{"compound": "adsorbed Mo cluster of 5 atoms on fluorinated alpha-Al2O3 (0001) having 15.3 F/nm² in bridging positions", "system": "best structure from the search, no reaction with the substrate", "method": "GGA-PBEsol", "remark": "the same calculation in r2SCAN+rVV10 missed its lab check; rests on an intact structure that is metastable against reacting with the surface", "energy gain per atom on clustering of isolated adatoms (positive if clustering is favourable) [eV]": 3.48, "energy required to detach a single atom from the cluster onto the bare surface as an isolated adatom [eV]": 5.08, "excess energy per atom relative to the bulk metal [eV]": 3.63, "average binding energy per atom of the supported cluster, free-atom reference (positive = bound) [eV]": 3.49, "fragmentation energy into adsorbed clusters of 3 and 2 atoms [eV]": 5.19}
{"compound": "6-atom Ti cluster on bare TiN(111), ending in Ti", "system": "best structure from the search, no reaction with the substrate", "method": "GGA-PBEsol", "remark": "the same calculation in r2SCAN+rVV10 missed its lab check; a larger cell may hold a lower, longer shape; the slab's magnetism may be an artefact", "energy gain per atom on clustering of isolated adatoms (positive if clustering is favourable) [eV]": 0.53, "excess energy per atom relative to the bulk metal [eV]": 0.34, "average binding energy per atom of the supported cluster, free-atom reference (positive = bound) [eV]": 5.48, "fragmentation energy into adsorbed clusters of 4 and 2 atoms [eV]": 0.72, "fragmentation energy into adsorbed clusters of 3 and 3 atoms [eV]": 0.75}
{"compound": "Cu_2 on the (101) face of α-cristobalite SiO2, single silanol number 4.9 OH/nm²", "system": "best structure from the search, no reaction with the substrate", "method": "GGA-PBEsol", "remark": "the same calculation in r2SCAN+rVV10 missed its lab check", "energy gain per atom on clustering of isolated adatoms (positive if clustering is favourable) [eV]": 1.25, "energy required to detach a single atom from the cluster onto the bare surface as an isolated adatom [eV]": 2.51, "excess energy per atom relative to the bulk metal [eV]": 2.22, "average binding energy per atom of the supported cluster, free-atom reference (positive = bound) [eV]": 1.86}
{"compound": "a 3-atom Ni cluster on Si(100)-(2×1), with one H on each dimer atom", "system": "lowest form found, including any reaction with the surface", "method": "rev-vdW-DF2", "remark": "the same calculation in r2SCAN+rVV10 missed its lab check; an atom lies within the surface; it reacts with the surface, and a lower structure may well be missing", "energy gain per atom on clustering of isolated adatoms (positive if clustering is favourable) [eV]": -0.10, "excess energy per atom relative to the bulk metal [eV]": 0.75}
{"compound": "gold cluster containing 2 atoms, supported on tungsten(110)", "system": "best structure from the search, no reaction with the substrate", "method": "r2SCAN+rVV10", "remark": "this method missed its lab check", "energy gain per atom on clustering of isolated adatoms (positive if clustering is favourable) [eV]": 0.03, "energy required to detach a single atom from the cluster onto the bare surface as an isolated adatom [eV]": 0.05, "excess energy per atom relative to the bulk metal [eV]": -0.42, "average binding energy per atom of the supported cluster, free-atom reference (positive = bound) [eV]": 4.23}
{"compound": "a 4-atom Mo cluster on Ru(0001), with a quarter layer of O in hcp hollows (2×2)", "system": "lowest form found, unreacted with the surface", "method": "GGA-PBEsol", "remark": "the same calculation in r2SCAN+rVV10 missed its lab check; a larger cell may hold a lower, longer shape; rests on an intact structure that is metastable against reacting with the surface", "energy gain per atom on clustering of isolated adatoms (positive if clustering is favourable) [eV]": 0.79, "energy required to detach a single atom from the cluster onto the bare surface as an isolated adatom [eV]": 0.97, "excess energy per atom relative to the bulk metal [eV]": 1.55, "average binding energy per atom of the supported cluster, free-atom reference (positive = bound) [eV]": 5.57, "fragmentation energy into adsorbed clusters of 2 and 2 atoms [eV]": 1.24}
{"compound": "copper cluster containing 4 atoms, supported on titanium(0001)", "system": "best structure from the search, no reaction with the substrate", "method": "GGA-PBEsol", "remark": "the same calculation in r2SCAN+rVV10 missed its lab check; the program warned about an electronic state; the slab's magnetism may be an artefact", "energy gain per atom on clustering of isolated adatoms (positive if clustering is favourable) [eV]": 0.20, "energy required to detach a single atom from the cluster onto the bare surface as an isolated adatom [eV]": 0.33, "excess energy per atom relative to the bulk metal [eV]": -0.01, "average binding energy per atom of the supported cluster, free-atom reference (positive = bound) [eV]": 4.09, "fragmentation energy into adsorbed clusters of 2 and 2 atoms [eV]": 0.34}
{"compound": "a 2-atom W cluster on monolayer 1T-HfS2", "system": "lowest form found, unreacted with the surface", "method": "GGA-PBEsol", "remark": "the same calculation in r2SCAN+rVV10 missed its lab check; rests on an intact structure that is metastable against reacting with the surface", "energy gain per atom on clustering of isolated adatoms (positive if clustering is favourable) [eV]": -0.48, "energy required to detach a single atom from the cluster onto the bare surface as an isolated adatom [eV]": -0.95, "excess energy per atom relative to the bulk metal [eV]": 3.94, "average binding energy per atom of the supported cluster, free-atom reference (positive = bound) [eV]": 5.20}